* surface reaction COOH* → CO2* + H* on the Si-terminated PtSi(011) surface (axes b < a < c): rev-vdW-DF2 (remark: not checked against measurements) ΔEr (each adsorbed species calculated separately) -0.55 eV
* dissociation of adsorbed SiH2F into SiHF* and H* on Si-terminated t-MoSi2(112) (tetragonal): optB88-vdW//rev-vdW-DF2 (remark: not checked against measurements) ΔEr (each adsorbed species calculated separately) -0.25 eV
* the reaction AlI3* → AlI2* + I* on Al-terminated Al3Ti(110): r2SCAN+rVV10//rev-vdW-DF2 (remark: this method puts whole depositions too far uphill) ΔEr (each adsorbed species calculated separately) -0.06 eV
* amorphous HfO2 with 6.7×10¹⁴ OH/cm², reaction HfCl4 → HfCl3* + Cl* at a full inhibitor layer of (dimethylamino)trimethylsilane (bound by SiMe3(NMe2) + H* → SiC3H9* + C2H7N; 2.5 per nm²), 1.19 nm² cell: optB88-vdW//r2SCAN+rVV10 (remark: not checked against measurements; one patch of a glass that a learned potential made) E(adsorbed products) − E(separated reactants) -1.15 eV
* reaction AlH(hfac)* → AlH* + hfac* on Al-terminated θ-CuAl2(001), hfac: hexafluoroacetylacetonate: optB88-vdW//rev-vdW-DF2 (remark: this method puts whole depositions too far uphill; the surface itself rearranges) ΔEr (each adsorbed species calculated separately) 0.00 eV
* bare Mo(110), reaction HfCp2Cl2 → Hf(C5H5)2Cl* + Cl* (HfCp2Cl2 = dichlorobis(cyclopentadienyl)hafnium), 1.12 nm² cell: r2SCAN+rVV10 (remark: not checked against measurements) E(adsorbed products) − E(separated reactants) -2.58 eV
* the reaction chd* → cyclo[CH2CHCHCHCHCH]* + H* on Co(0001), chd: 1,3-cyclohexadiene: optB88-vdW//rev-vdW-DF2 (remark: not checked against measurements) ΔEr (each adsorbed species calculated separately) -0.48 eV
* splitting of surface-bound SiClOCH(CH2N(CH3)2)(CH3) into surface-bound SiOCH(CH2N(CH3)2)(CH3) and one chlorine adatom on the NiSi(111) face terminated by both nickel and silicon: r2SCAN+rVV10//rev-vdW-DF2 (remark: not checked against measurements) ΔEr (each adsorbed species calculated separately) -0.92 eV
* reaction Ir(cyclo[CCH2CH2CHCHCH2CH2CH])(MeCp)* → Ir(MeCp)* + cyclo[CCH2CH2CHCHCH2CH2CH]* on Ir(211): RPBE//rev-vdW-DF2 (remark: this method puts whole depositions too far uphill) ΔEr (each adsorbed species calculated separately) -0.90 eV
* reaction Rh(cyclo[CCH2CH2CHCHCH2CH2CH])(EtCp)* → Rh(EtCp)* + cyclo[CCH2CH2CHCHCH2CH2CH]* on Rh(211): rev-vdW-DF2 (remark: this method puts whole depositions too far uphill) ΔEr (each adsorbed species calculated separately) -1.44 eV
* Co(PF3)3* dissociation to Co(PF3)2* + PF3* on CoSi2(111)-Si: RPBE//rev-vdW-DF2 (remark: this method puts whole depositions too far uphill) ΔEr (each adsorbed species calculated separately) -1.08 eV
* reaction Si(CH3)2(N(C(CH3)(NCH(CH3)2))(CH(CH3)2))* → Si(CH3)(N(C(CH3)(NCH(CH3)2))(CH(CH3)2))* + CH3* on Cu(111): rev-vdW-DF2 (remark: not checked against measurements) ΔEr (each adsorbed species calculated separately) 0.80 eV
* hydroxylated monoclinic ZrO2(-111), with 4.5 bridging OH per nm², carrying the product of O-H* + RuCp2 → O-Ru(C5H5)* + CpH, reaction Ru(C5H5)* + H2 → RuH(C5H5)* + H* (with that H on an atom that held the fragment), 1.33 nm² cell: r2SCAN+rVV10 (remark: not checked against measurements; the precursor's own reaction is doubtful) E(adsorbed products) − E(separated reactants) -0.56 eV
* W(CO)5(ads) → W(CO)4(ads) + CO(ads) on W(110): optB88-vdW//rev-vdW-DF2 (remark: this method puts whole depositions too far uphill) ΔEr (each adsorbed species calculated separately) -0.01 eV
* Cl-covered Nb(110) (3.3 Cl atoms per nm² on the terrace), etch step *NbCl3 + *Cl → NbCl4(g) (the Nb is an adatom, and takes Cl from the terrace), 1.23 nm² cell: RPBE//r2SCAN+rVV10 (remark: not checked against measurements) ΔEr for forming the adsorbed products, before they desorb 0.19 eV
* elementary step RuHCl3* + * → RuCl3* + H* on RuAl(100) with Al termination: rev-vdW-DF2 (remark: this method puts whole depositions too far uphill; a bond is so stretched that an adsorbate may be little more than its pieces) ΔEr (each adsorbed species calculated separately) 0.80 eV
* reaction cyclo[C(C)CCC(CC)CHCH]* → cyclo[C(C)CCC(C)CHCH]* + C* on Ru(10-15): RPBE//rev-vdW-DF2 (remark: not checked against measurements) ΔEr (each adsorbed species calculated separately) 0.16 eV
* amorphous Si46N32C26H28 (SiCN:H, [H] = 21 at.%), reaction Si-C + NH3 → Si-NH2 + H-C of one molecule with one Si-C bond, mean over 3 typical bonds: rev-vdW-DF2 on r2SCAN+rVV10 geometries (remark: the same calculation in r2SCAN+rVV10 missed its lab check on reaction energies; the glass is a bond-switching model; this glass's gap and easiest reactions may be those of defects; many such bonds gave no path) reaction energy ΔE referenced to the isolated molecule and the bare glass, negative if favorable 0.65 eV
* the reaction SiC* → C* + Si* on Al/Rh-terminated RhAl(110): RPBE//rev-vdW-DF2 (remark: not checked against measurements) ΔEr (each adsorbed species calculated separately) 0.51 eV
* amorphous Si36N22C28H54 (SiCN:H, [H] = 39 at.%), reaction Si-CH3 + CH3OH → Si-OCH3 + CH4 of one molecule with one Si-CH3 bond, at one 1.86 Å bond picked for a low transition state, with the attacked Si bonded to 2 N and 2 C, and the leaving C to 3 H and 1 Si at angles of 110°, 111° and 112° to the bond: r2SCAN on r2SCAN+rVV10 geometries (remark: the same calculation in r2SCAN+rVV10 missed its lab check on reaction energies; the glass is a bond-switching model) E_products − E_reactants (free molecule and empty glass as reactants, byproduct removed to the gas phase) -1.26 eV
* amorphous SiO2 with 4.1×10¹⁴ OH/cm², reaction [C2H3O2]* + Zr(NMe2)4 → NMe2* + [C2H3O2]Zr(NMe2)3 (Zr(NMe2)4 = tetrakis(dimethylamido)zirconium) at a full inhibitor layer of acetic acid (bound by AcOH + OH* → C2H3O2* + H2O; 3.4 per nm²), less one molecule per cell,, 1.45 nm² cell: r2SCAN+rVV10 (remark: not checked against measurements; one patch of a glass that a learned potential made; the slab has a lower form) E(adsorbed products) − E(separated reactants) -1.06 eV, reaction energy from the separated reactants to the separated products -0.70 eV
* reaction cyclo[CH2CH2CH2CHCH]* → cyclo[CH2CH2CHCHCH]* + H* on N-terminated ε-TaN(10-11): r2SCAN+rVV10//rev-vdW-DF2 (remark: not checked against measurements) ΔEr (each adsorbed species calculated separately) -0.61 eV
* the reaction SiH3CH3* → SiH2CH3* + H* on Si-terminated Mo3Si(110): r2SCAN+rVV10//rev-vdW-DF2 (remark: not checked against measurements) ΔEr (each adsorbed species calculated separately) -0.05 eV
* the reaction CNH* → NH* + C* on Si-terminated IrSi(011) (axes b < a < c): rev-vdW-DF2 (remark: not checked against measurements) ΔEr (each adsorbed species calculated separately) 1.74 eV